DFT results

formula & system & theory & remark & initial-state Zn 1s core-level shift (CLS) from the mean Zn binding energy in the defect-free film [eV] & initial-state zinc 1s core-electron binding energy minus that of the same atom without the defect [eV] \\
\hline
amorphous InGaZnO4 of low density (5.53 g/cm³) & Zn atom (bonded to 3 O; to 4 O without the defect; 2.57 Å from the defect) at an O vacancy holding one H (charge -1; as H on metal; the missing O was bonded to 1 Ga and 2 Zn; nearest metals Ga at 1.8 Å, Zn at 2.1 Å, Zn at 2.6 Å, In at 2.9 Å and Ga at 3.1 Å) & r2SCAN & not checked against measurements; a learned potential made the glass; the structure isn't a minimum in HSE06; it may ionize in a larger cell; metals trap two of the electrons, and in HSE06 such forms are almost never as stable as charge +1; includes a lasting rearrangement of the glass; without the cell's charged background, about 0.2 eV higher per unit of positive charge; with the core hole its sign may differ & 0.78 & 1.05 \\